According to MACE-MPA-0 (machine-learned potential), LiAgGa2S4 (I-4) has a formation energy of -0.78 eV/atom.
According to MS2, GaO3Sn (P-31m, no. 162) (remark: doubtful: it includes the strain energy of another functional's geometry) has a formation energy of -1.62 eV/atom.
At the GGA-PBEsol level, MnRuW2 (Fm-3m, no. 225) shows a formation energy of 0.26 eV/atom.
At the SevenNet-l3i5 (machine-learned potential) level, MnW3 (Fm-3m, no. 225) shows a formation energy of 0.18 eV/atom.
At the r²SCAN level, AgBaTe3Y (Cmcm, no. 63) shows a formation energy of -1.50 eV/atom.
At the r²SCAN+SOC level, In4Sb3Se (I-42m, no. 121) shows a formation energy of -0.25 eV/atom.
At the PET-OMAD-S (machine-learned potential) level, CaY4 (I4/m, no. 87) shows a formation energy of 0.08 eV/atom.
At the MACE-MPA-0 (machine-learned potential) level, AlCHfTa (P-6m2, no. 187) shows a formation energy of -0.64 eV/atom.